Simulation summary

Crystal & Symmetry & System & Method & Remark & Result \\
\hline
elementary step MoO(C$_{2}$H$_{5}$)F$_{3}$* + H* → MoOF$_{3}$* + C$_{2}$H$_{6}$* on Mo(110) & - & - & r2SCAN+rVV10//rev-vdW-DF2 & the same calculation in rev-vdW-DF2 missed its lab check & activation barrier with respect to the separately adsorbed reactants 1.19 eV \\
amorphous InGaZnO4 & - & H atom (neighbours Ga at 1.59 Å (which has 3 O), Ga at 2.07 Å (4 O); nearest O at 2.56 and 2.56 Å) at interstitial H (charge -1; as H on metal; nearest metals Ga at 1.6 Å, Ga at 2.1 Å, Zn at 3.3 Å, In at 3.3 Å and Ga at 3.3 Å) & HSE06 on r2SCAN geometries & such values missed their lab check, which had only other elements; a learned potential made the glass; usually not the lowest form at this charge & NQCC C_Q for ²H 0.063 MHz; electric field gradient asymmetry parameter 0.31 \\
amorphous Si3N4 with 4.3 NH2 and 4.3 NH per nm² & - & reaction RuO4 → RuO4* (in which the surface's Si-N bond parts) at a full inhibitor layer of benzotriazole (bound by benzotriazole + NH2* → C6H4N3* + NH3; 3.4 per nm²), 1.16 nm² cell, gas at 10 Pa & transition-state theory on HSE06-D3(BJ)//r2SCAN+rVV10 & not checked against measurements; a structure isn't fully relaxed; from a constrained structure, not a true saddle; its edge-sharing tetrahedra may be unusually reactive; one patch of a glass that a learned potential made; the final products' energy is unknown; the slab has a lower form; with estimated vibrations & log10(net TOF / s⁻¹) at 150 °C, without competing reactions -27.1; log10(net TOF / s⁻¹) at 250 °C, without competing reactions -21.8; log10(net TOF / s⁻¹) at 350 °C, without competing reactions -18.1 \\
rutile SnO$_{2}$ & No. 136 & sodium at the tin position, charge -3, no free-carrier scattering, 1e20 defects/cm³ & r2SCAN + T-matrix and Boltzmann transport & this method missed its lab check on dopants that give free carriers; the defect's scattering is probably a little low; the change in the bonds probably reaches beyond the atoms calculated & mean phonon scattering rate at 1.5 THz due solely to defect-induced IFC changes 1.3 ns⁻¹; mean phonon scattering rate at 2 THz due solely to defect-induced IFC changes 6.5 ns⁻¹; mean phonon scattering rate at 3 THz due solely to defect-induced IFC changes 82 ns⁻¹; mean phonon scattering rate at 4 THz due solely to defect-induced IFC changes 110 ns⁻¹; mean phonon scattering rate at 6 THz due solely to defect-induced IFC changes 180 ns⁻¹; mean phonon scattering rate at 8 THz due solely to defect-induced IFC changes 110 ns⁻¹ \\
SiF$_{3}$I on tetragonal MoSi$_{2}$(112) with Si termination & - & - & detailed balance with unit sticking on r2SCAN+rVV10//rev-vdW-DF2 & the same calculation in rev-vdW-DF2 missed its lab check on binding energies & log10 k$_{des}$(200 °C) in s⁻¹ 12.5; log10 k$_{des}$(300 °C) in s⁻¹ 13.1; log10 k$_{des}$(400 °C) in s⁻¹ 13.4 \\
RuF5(a) + Al(a) → RuF4(a) + AlF(a) on RuAl(100) (Al-terminated) & - & - & RPBE//rev-vdW-DF2 & this method puts whole depositions too far uphill & reaction energy at infinite separation of the adsorbed species -1.69 eV \\
Al3 Sc1 & No. 221 & bound Cl–vacancy pair, with the vacancy on the Al site,, Cl next to 8 Al and 4 Sc & r2SCAN meta-GGA & not checked against measurements & ZPE-uncorrected E$_{bind}$(Cl_i–vacancy) with attraction taken as positive 3.42 eV; E$_{b}$ of interstitial Cl to the vacancy (with ZPE, E$_{b}$ > 0 for attraction) 3.44 eV \\
NiAl & Pm-3m & antiphase boundary on (110), with a shift of 1/2[1-11], after sliding sideways from the ideal structure & PBEsol on r2SCAN geometries & the same calculation in r2SCAN missed its lab check & fault energy per unit area 518 mJ/m² \\
fluorine-doped silicate glass (SiOF) with 7 at% F (Si$_{36}$F$_{8}$O$_{68}$ supercell) & - & one HF molecule, at one cell's bottleneck, centred 2.65 Å from the nearest atom of the undisturbed glass, closest contact H to O 2.19 Å & r2SCAN on r2SCAN+rVV10 geometries & not checked against measurements; the glass is a bond-switching model; the gas only turns or shifts at the saddle & energy barrier for permeation from the gas phase to the highest saddle point on the most favourable path through the glass -0.11 eV; E$_{TS}$ − E$_{min}$ for diffusion (TS: highest point of the easiest path through the glass, min: lowest-energy site) 0.23 eV \\
THF-loss channel leading to SnCl$_{2}$⁻ in gas-phase DEA to SnCl$_{2}$·THF & - & thf: tetrahydrofuran & B2GP-PLYP-D3(BJ)//ωB97X-D3(BJ) & not checked against measurements & thermochemical reaction threshold ΔE(0 K) -0.63 eV \\
hydroxylated (101) surface of α-cristobalite SiO$_{2}$, 4.9 OH nm⁻², all single silanols & - & reaction O-H* + SiMe3(OMe) → O-SiMe2(OMe)* + CH4 (first ligand exchange), 1.63 nm² cell & r2SCAN+rVV10 & - & zero-point energy correction to the activation energy from the adsorbed state -0.10 eV; zero-point vibrational contribution to the energy of the activated complex, relative to the separated reactants -0.08 eV; ZPE contribution to the adsorption energy of the precursor state before reaction 0.01 eV; zero-point vibrational energy (ZPVE) correction to the reaction energy between separated reactants and separated products -0.03 eV \\
Si(100)-(2×1), with one H on each dimer atom & - & band of the Si-B stretch of B bonded to two Cl and Si (mixed with the symmetric B-Cl stretch of Cl bonded to B; one mode per cell) at the reacting site after the step Si-H* + BCl3 → Si-BCl2* + HCl, 1.2 nm² cell & r2SCAN+rVV10 & the product may have lower forms & mean bond distance of the stretching bonds 2.003 Å; longitudinal Cartesian force constant between the bonded atoms 11.3 eV/Å²; contrib. of named motion to band 43 % \\